{"formula": "polar o-phase (Pca21) HfO2 (111) film with 2 layers of metal ions and vacuum on both sides", "case": "polar axis [001], coverage of 4 H2O per 45 Å² on each face, with 1 H⁺ per 45 Å² shifted from the positive face to the negative face", "xc": "r²SCAN on r²SCAN+rVV10 geometries", "remark": "not checked against measurements", "γ_surf (mean of both faces, relative to the crystal and free H2O at 0 K) [J/m^2]": -0.31, "energy measured from the monoclinic (P21/c) bulk and a reservoir of free H2O at 0 K [meV per cation]": -155.8, "energy of the uncleaved crystal above the bulk monoclinic phase (space group P21/c) [meV per cation]": 61.7, "H2O uptake energy per cell with respect to the clean slab (negative values favor uptake) [eV]": -9.380}